Computed values

Calculations on the initial uptake of (benzene)(1,3-cyclohexadiene)ruthenium after the inhibitor (dimethylamino)trimethylsilane (100 Pa; a full layer wherever it stays) on pristine TiN(100) against an amorphous SiO₂ surface carrying 4.1 OH groups per nm² (precursor at 10 Pa) with transition-state theory on rev-vdW-DF2//r2SCAN+rVV10 (no better than guessing on published processes) (remark: this method missed its lab check on sticking probabilities; first steps on ideal surfaces, not a film's selectivity; one patch of a glass that a learned potential made; the limits are for a further step that takes 1 s or no time; the slab has a lower form; this approach missed its lab check on selectivity; uptake on SiO2 is rough; uptake on TiN(100) may be too high) yield a lower limit of log10 of the uptake rate on TiN(100) over that on SiO2 (150 °C) of 41.9, a lower limit of log10 of the uptake rate on TiN(100) over that on SiO2 (250 °C) of 34.9, a upper limit of log10 of the uptake rate on TiN(100) over that on SiO2 (150 °C) of 51.6 and a upper limit of log10 of the uptake rate on TiN(100) over that on SiO2 (250 °C) of 45.4.